RPBE ΔSCF on r²SCAN+rVV10 geometries run on clean (110) surface of tantalum, surface Ta atom (bonded to H and 10 Ta, and to C of the adsorbate; 0.1 Å above the adsorbate-free surface's top heavy atom; one of 3 alike) beside reacted InMe3 (split into CH3In (on Ta) and 2 × CH3 (on Ta)), 0.81 nm⁻² coverage (remark: its lab check passed, but had no case like this; other products may be lower) finished: Ta 4f7/2 BE (vs. EF, one-point calibration to experiment) = 22.01 eV, Ta 4f7/2 binding energy shift relative to the substrate peak = 0.45 eV
PBEsol ΔSCF on r²SCAN+rVV10 geometries run on clean, distorted cubic TaN(100) surface, surface Ta atom (bonded to 5 N and H; 0.7 Å below the adsorbate-free surface's top heavy atom) beside intact adsorbed Ta(NMe2)5, 0.65 nm⁻² coverage (remark: its lab check passed, but had no case like this; the thin slab distorts; the surface is metastable, as it has a lower form; partly dissociated, with a bond stretched by over 18%; the slab is probably too thin, so it may be 0.4 eV off; its calibration, in a metal, may not carry over) finished: Ta 4f7/2 BE (vs. EF, one-point calibration to experiment) = 23.74 eV